DFT results

The (10-1) surface of Pb2(HF2)(PF6)F2 (space group P-1) (ending in 2 F over F) was studied in r²SCAN+rVV10, where its surface energy σ equals 0.31 J/m².
Tellurium-site antimony in orthorhombic TeO2 (tellurium dioxide) (space group No. 43) was studied in r²SCAN with HSE06 band edges, where its charge-state transition level (0/−1) referenced to the VBM equals 1.46 eV and its charge-state transition level (0/−1) under the CBM equals 2.95 eV.
Within r²SCAN with HSE06 band edges, antisite sulfur on the indium sublattice in chalcopyrite copper indium sulfide (space group No. 122) (under the most favorable growth conditions for the defect) is found to have a defect formation energy of the +1 charge state for EF at the valence band edge of 1.65 eV, a defect formation energy of the 0 charge state for EF at the valence band edge of 2.08 eV, a defect formation energy of the -1 charge state for EF at the valence band edge of 2.91 eV, a defect formation energy of the -2 charge state for EF at the valence band edge of 4.15 eV and a defect formation energy of the -3 charge state for EF at the valence band edge of 5.83 eV.
Chlorine-site oxygen in double perovskite ErNaCs2Cl6 was studied in HSE06 (remark: 4f levels left out), where its charge-state transition level (+1/0) referenced to the VBM equals 1.92 eV, its charge-state transition level (+1/0) under the CBM equals 4.80 eV, its charge-state transition level (0/−1) referenced to the VBM equals 2.49 eV and its charge-state transition level (0/−1) under the CBM equals 4.23 eV.
Within r²SCAN with HSE06 band edges, V on Sc's site in scheelite-type ScVO4 (space group I41/a) is found to have a charge-state transition level (+2/+1) referenced to the VBM of 1.52 eV, a charge-state transition level (+2/+1) under the CBM of 2.46 eV, a charge-state transition level (+1/0) referenced to the VBM of 2.15 eV, a charge-state transition level (+1/0) under the CBM of 1.83 eV, a charge-state transition level (0/−1) referenced to the VBM of 3.33 eV and a charge-state transition level (0/−1) under the CBM of 0.65 eV.
Sn on Sb's site in Rb2Sb2Se3S (space group P1) (site 1a at 0.73 0.26 0.47) was studied in HSE06 (remark: further charges may be stable), where its charge-state transition level (+1/−1) referenced to the VBM equals 0.94 eV and its charge-state transition level (+1/−1) under the CBM equals 1.20 eV.
Within DD-RSH-CAM, magnesium-site aluminum in trigonal Mg2SrN2 (space group No. 164) is found to have a charge-state transition level (+1/0) referenced to the VBM of 3.32 eV and a charge-state transition level (+1/0) under the CBM of 0.01 eV.
Oxygen-site chlorine in rhombohedral alite (tricalcium silicate) (Wyckoff position 3a (0, 0, 0.83)) was studied in DD-RSH-CAM (remark: further charges may be stable; The perfect crystal gains by a distortion that a defect or a carrier set off in another calculation, so it is probably unstable at 0 K, and these numbers are for the undistorted form), where its charge-state transition level (+1/0) referenced to the VBM equals 6.59 eV and its charge-state transition level (+1/0) under the CBM equals 0.07 eV.
The (100) surface of ScRhAu2 (space group P4/mmm) (ending in half a plane of RhAu over ScAu) was studied in r2SCAN, where its perpendicular relaxation of the outermost rhodium atoms away from the slab's central plane equals -0.32 Å and its perpendicular relaxation of the outermost gold atoms away from the slab's central plane equals -0.09 Å.
Within r²SCAN+rVV10 with HSE06 band edges, a vacancy on the chlorine sublattice in triclinic CdCON2H4Cl2 (space group No. 2) (Wyckoff position 2i (0.29, 0.5, 0.68), chemical potentials set by the decomposition products) is found to have a defect formation energy of the +1 charge state for EF at the valence band edge of -1.44 eV, a defect formation energy of the 0 charge state for EF at the valence band edge of 1.96 eV and a defect formation energy of the -1 charge state for EF at the valence band edge of 4.90 eV.
Within HSE06, the (010) surface of Ce2NCl3 (space group Ibam) (ending in Cl over Ce, from the bulk band edges) is found to have an electron affinity of 2.54 eV.
The (011) facet of triclinic ordered Ba0.75Sr0.25MoO4 (space group No. 1) (2 O termination above 2 O and Ba2Mo2, from the bulk band edges) was studied in HSE06, where its E_vac − E_VBM equals 7.92 eV.
The (11-20) facet of trigonal CoLaSeO6 (space group No. 149) (O termination above O and O) was studied in r²SCAN+U, where its surface energy σ equals 1.32 J/m².
The (101) facet of orthorhombic NiLa3Si3 (space group No. 44) (La termination above Ni) was studied in r2SCAN, where its E_vac − EF equals 2.75 eV.
Within r2SCAN, N migration by the vacancy mechanism in Ga2O3 (space group C2/m) (β-phase, on O's site, paired with a vacancy of O, charge +1) is found to have a migration energy along [0 1 0] of 2.34 eV, a peak energy of the highest guest-atom jump of 2.34 eV, an upper limit on E_mig for (1 0 0) in-plane diffusion of 2.91 eV and an upper bound for the barrier height of long-range 3-D migration of 2.96 eV.
Within HSE06, a random alloy of CuBS0.75Se1.25 (space group I-42d) is found to have a band gap from the valence band maximum to the conduction band edge near k = (0.23, 0, 1) of 2.69 eV and a band gap from the valence band maximum to the conduction band edge near k = (0.63, 0, 0) of 2.82 eV.
Within r²SCAN with HSE06 band edges, gallium-site cobalt in huntite-type neodymium gallium borate (remark: 4f levels left out) is found to have a charge-state transition level (+1/0) referenced to the VBM of 1.20 eV, a charge-state transition level (+1/0) under the CBM of 5.45 eV, a charge-state transition level (0/−1) referenced to the VBM of 3.06 eV, a charge-state transition level (0/−1) under the CBM of 3.58 eV, a charge-state transition level (−1/−2) referenced to the VBM of 5.85 eV and a charge-state transition level (−1/−2) under the CBM of 0.79 eV.
Ti on Si's site in 4H-SiC (space group P63mc) (site 2a at 0 0 0, in the growth that favours it most) was studied in r²SCAN with HSE06 band edges, where its defect formation energy of the 0 charge state for EF at the valence band edge equals 2.33 eV, its defect formation energy of the -1 charge state for EF at the valence band edge equals 5.56 eV and its defect formation energy of the -2 charge state for EF at the valence band edge equals 9.59 eV.
The zinc self-interstitial in tetragonal ordered Cd0.2Zn0.8Se (space group No. 119) was studied in r²SCAN with HSE06 band edges (remark: further charges may be stable), where its zero-phonon energy for hole capture at a centre of charge 0 equals 1.69 eV, its E_rel (h⁺ capture at q = 0) equals 0.43 eV, its mean phonon energy Eph for capture of a hole by the 0 charge state equals 20 meV, its HR factor S, lower limit (h⁺ capture, charge state 0) equals 22.0, its classical activation barrier to radiationless hole capture at a centre of charge 0 equals 0.92 eV and its luminescence band maximum for radiative capture of a hole by the defect with charge 0 equals 1.26 eV.
Within r²SCAN with HSE06 band edges, antisite tin on the zinc sublattice in orthorhombic SnZnAsP (space group No. 24) (under the most favorable growth conditions for the defect) (remark: further charges may be stable) is found to have a defect formation energy of the +2 charge state for EF at the valence band edge of -0.43 eV and a defect formation energy of the +1 charge state for EF at the valence band edge of 0.66 eV.
The (11-2) facet of monoclinic Sn2Zn2Sr (space group No. 11) (ZnSn termination above Zn) was studied in r2SCAN, where its E_vac − EF equals 3.96 eV.
F vacancy in SbSeF (space group P3m1) was studied in HSE06 (remark: The perfect crystal gains by a distortion that a defect or a carrier set off in another calculation, so it is probably unstable at 0 K, and these numbers are for the undistorted form), where its charge-state transition level (+1/0) referenced to the VBM equals 1.21 eV and its charge-state transition level (+1/0) under the CBM equals 0.00 eV.
3R-niobium diselenide was studied in r²SCAN+rVV10, where its net spin moment equals 0.30 μ_B/atom.
Within r2SCAN, the (110) surface of HoIn3 (space group Pm-3m) (ending in half a plane of In over HoIn) is found to have a perpendicular relaxation of the outermost indium atoms away from the slab's central plane of -0.14 Å.